DFT results

HSE06 run on sapphire (Al2O3), V_Al-Ge_Al associate, charge +1, spin 3/2, about C3 symmetry, nucleus: O with 4 Al at 1.86 to 2.04 Å, 2.28 Å from the atom with the most spin, mean of 3 alike (remark: a state with opposed spins is lower; the ground state is unsure) finished: isotropic ¹⁷O hyperfine coupling a = -11.6 MHz, axial ¹⁷O hyperfine coupling b (A∥ = a + 2b) = -8.66 MHz, quadrupole coupling eQVzz/h of ¹⁷O = 3.41 MHz, field-gradient asymmetry η = 0.78, net spin on the atom (in its Voronoi cell) = 0.149 electrons, net s spin on the atom (in its PAW sphere) = 0.005 electrons
optB88-vdW//rev-vdW-DF2 run on the reaction cyclo[CH2CH2CH2CH2CHCH]* → cyclo[CH2CH2CH2CHCHCH]* + H* on Si-terminated TiSi(210) (axes b < c < a) (remark: not checked against measurements) finished: reaction energy (each species adsorbed separately) = 0.29 eV
ωB97M-V//ωB97X-D3(BJ) run on gas-phase dissociation TaF5(NCMe) → TaF5 + MeCN, NCMe: acetonitrile (remark: not checked against measurements) finished: bond dissociation energy at 0 K = 0.99 eV
optB88-vdW//r2SCAN+rVV10 run on amorphous Ta2O5 with 4.7 OH per nm², bis(ethylcyclopentadienyl)ruthenium adsorbed on a full inhibitor layer of trimethoxy(propyl)silane (bound by Si(nPr)(OMe)3 + H* → SiC5H13O2* + CH4O; 1.6 per nm²), less one molecule per cell,, 1.27 nm² cell (remark: not checked against measurements; one patch of a glass that a learned potential made; the slab has a lower form) finished: molecular adsorption energy (negative if bound) = -1.34 eV
PBEsol on rescaled r2SCAN geometries run on Ta [Im-3m], freestanding (110) thin film (t = 3.04 nm), [1-1-1] transport, 13 ML slab, 300 K (remark: not checked against measurements; a lower magnetic state may have been missed) finished: ballistic conductance per width (Fermi level shifted by -0.2 eV) = 62.6 G₀/nm, ballistic conductance per width (Fermi level shifted by -0.1 eV) = 59.8 G₀/nm, ballistic conductance per width (Fermi level shifted by +0.1 eV) = 53.4 G₀/nm, ballistic conductance per width (Fermi level shifted by +0.2 eV) = 51.0 G₀/nm
r²SCAN run on F_O in low-density a-InGaZnO4 (5.53 g/cm³), O site originally coordinated by Ga (1.85 Å) and two Zn (1.87 and 1.97 Å) (remark: a learned potential made the glass; not checked against measurements; one site in one model) finished: reaction energy of filling the O vacancy (negative if favourable) (from ½F2, charge 0 when empty and +1 when filled, Fermi level at the conduction band minimum) = -5.03 eV, reaction energy of filling the O vacancy (negative if favourable) (from ½F2, charge +2 when empty and +1 when filled, Fermi level at the conduction band minimum) = -4.20 eV
PBE0-D3(BJ)//ωB97X-D3(BJ) run on gas-phase dissociative ionization e⁻ + HfCp(OMe)2 → HfCp(OMe)⁺ + OCH3 + 2 e⁻ (remark: not checked against measurements) finished: thermochemical threshold energy at 0 K = 10.71 eV
LDA run on polar orthorhombic (Pca21) ZrO2 with Lu on 12.5% of the cation sites and compensating vacancies on 3.12% of the O sites, fully relaxed Zr28Lu4O62 supercell, one special quasi-random structure (remark: not checked against measurements; the polar phase is strongly distorted; uncertain, as one strain is very soft; the atoms moved further after the cell was relaxed, which leaves some stress) finished: Hill bulk modulus = 195 GPa, Hill shear modulus = 73 GPa
PBE0-D3(BJ)//ωB97X-D3(BJ) run on the gas-phase dissociation SiMe(OH)3 → Si(OH)3 + CH3 (remark: not checked against measurements) finished: bond dissociation energy at 0 K = 3.99 eV
one-shot HSE06 on r2SCAN+rVV10 orbitals and geometries run on free-standing (110) slab of tetragonal (P42/nmc) HfO2 with 4 cation layers, Miller indices refer to a 3.6 × 3.6 × 5.2 Å cell, 2 O per 26 Å² cell on each surface replaced by 2 F each (remark: not checked against measurements; the film left that phase as it relaxed, and what it became depends on the search) finished: excess energy per surface area (mean of both faces, relative to the crystal and free HF and H2O at 0 K) = -1.668 J/m², energy relative to the bulk monoclinic (P21/c) phase and free HF and H2O at 0 K = -521.2 meV per cation
PBEsol run on otherwise H-covered Si(110), band of the Ge-H stretch of GeH bonded to three Si (one mode per cell) at the reacting site before the step Cl* + H* → HCl(g) (at two bonded surface atoms (Si-Cl and Ge-H)), 1.3 nm² cell finished: harmonic wavenumber = 2010 cm-1
LAK on r2SCAN geometries run on non-crystalline In–Ga–Zn oxide with [In]:[Ga]:[Zn] = 3:1:1, H atom (neighbours Ga at 1.63 Å (which has 4 O), In at 2.32 Å (5 O); nearest O at 2.58 and 2.59 Å) at an O vacancy holding one H (charge -1; as H on metal; the missing O was bonded to 3 In and 1 Ga; nearest metals Ga at 1.7 Å, In at 2.4 Å, In at 2.6 Å, In at 2.9 Å and In at 3.4 Å) (remark: such values missed their lab check, which had only other elements; a learned potential made the glass; it may ionize in a larger cell; metals trap two of the electrons, and in HSE06 such forms are almost never as stable as charge +1; includes a lasting rearrangement of the glass) finished: quadrupole coupling C_Q of ²H = 0.060 MHz, field-gradient asymmetry η = 0.21
HISS run on +2 charged peroxide defect (self-trapped holes) in amorphous indium gallium zinc oxide (In:Ga:Zn = 1:1:2), average taken over sites lying at the VB edge EV (remark: a learned potential made the glass; not checked against measurements, and a related check on crystals missed) finished: transition level below conduction band (+2/0) = 2.33 eV, transition level above valence band (+2/0) = 1.07 eV
rev-vdW-DF2 run on reaction 3/2 NiSi2(s) + NiCl2(g) → 5/2 NiSi(s) + 1/2 SiCl4(g) (remark: this method missed its lab check, putting depositions too far uphill) finished: electronic reaction energy = -3.88 eV, reaction free energy with each gas at 1 bar (200 °C) = -3.33 eV, reaction free energy with each gas at 1 bar (300 °C) = -3.22 eV, reaction free energy with each gas at 1 bar (400 °C) = -3.11 eV
optB88-vdW//rev-vdW-DF2 run on the reaction CH2C(O)CHC(CH)O* + O* → CH2C(O)CHC(C)O* + OH* on Mo(321) (remark: not checked against measurements) finished: reaction energy (each species adsorbed separately) = 0.13 eV
RPBE//rev-vdW-DF2 run on elementary step CCN* + * → C2* + N* on TaSi2(10-12) with Si termination (remark: not checked against measurements; the surface itself rearranges) finished: reaction energy (each species adsorbed separately) = -0.27 eV
rev-vdW-DF2 run on SiHN(CH3)2* on TiSi2(131) (C54 phase, Si/Ti termination, cell with a < b < c) (remark: this method missed its lab check) finished: formation energy (against CH4(g), NH3(g), SiH4(g) and H2(g)) = -0.44 eV
HSE06-D3(BJ)//r2SCAN+rVV10 run on amorphous Si3N4 with 4.3 NH2 and 4.3 NH per nm², reaction NH2* + PhCOOH → C7H5O2* + NH3 (PhCOOH = benzoic acid), 1.16 nm² cell (remark: not checked against measurements; its edge-sharing tetrahedra may be unusually reactive; one patch of a glass that a learned potential made; the slab has a lower form) finished: reaction energy (from the separated reactants to the adsorbed products) = -1.02 eV, reaction energy (from the separated reactants to the separated products) = -0.70 eV, desorption energy of the gaseous product = 0.33 eV
r²SCAN run on quartz (SiO2) [P3_221], As_O center, overall spin moment 0 μB when the defect charge is +1, 1 μB when it is 0 (remark: the spin is unsure; a lower state was found; from an extrapolated curve; such barriers missed their lab check, and real ones can be far lower) finished: classical capture barrier from the configuration-coordinate curves (electron capture at charge +1) = 2.32 eV
r2SCAN-D4/SMD//B3LYP-D4 with no outer waters run on aqueous conversion of [Ru(C3H10N2)(H2O)4]³⁺ (octahedral, doublet, ligand bound by 2 amine N) to [Ru(C3H11N2)(OH)(H2O)4]³⁺ (octahedral, doublet, ligand bound by 1 amine N, protonated at amine N), balanced by liquid water; ligand, in any protonation state: 1,3-diaminopropane (remark: not checked against measurements) finished: standard Gibbs energy change at 25 °C = 24.1 kJ/mol
r²SCAN run on O-vacancy defect in an a-Ga-Zn-O film composition of Ga:Zn = 1:5 (atomic), sample #2, 150 atoms (remark: a learned potential made the glass; not checked against measurements) finished: long-range migration barrier from the deepest site (charge +2) = 1.74 eV
r2SCAN molecular dynamics run on bare W(100), one impact of a neutral 15 eV He atom, incident along the normal, on a line that passes 0.46 Å from W at the top and 1.80 Å from W 1.5 Å below the top, slab at 0 K, at the moment of the greatest force on the projectile (remark: one trajectory, not a mean) finished: force on the projectile = 58.9 eV/Å, distance from the projectile to the nearest W atom = 1.13 Å, depth of the projectile (below the host's highest atom, negative above it) = -1.00 Å, kinetic energy of the projectile = 2.17 eV
r2SCAN+rVV10 run on perovskite BaTiO3, (001) film clamped to the lattice of SrVO3, space group P4mm, pseudocubic axes a ≤ b (remark: not checked against measurements) finished: lattice constant a = 3.818 Å, lattice constant b = 3.818 Å, lattice constant c = 4.382 Å, volume per formula unit = 63.89 Å³, mean bond angle at the anions that join octahedra = 168.8 degrees
r²SCAN run on P21/c-phase Hf0.5Zr0.5O2 doped with scandium (6.25% of cations), with oxygen vacancies on 1.56% of oxygen sites for charge compensation and on another 1.56% without compensation, fully relaxed Hf15Zr15Sc2O62 supercell, one special quasi-random structure (remark: not checked against measurements) finished: mean static permittivity (at fixed strain) = 18.6, mean optical permittivity = 4.82, lowest principal static permittivity (at fixed strain) = 15.8, middle principal static permittivity (at fixed strain) = 19.3, highest principal static permittivity (at fixed strain) = 20.8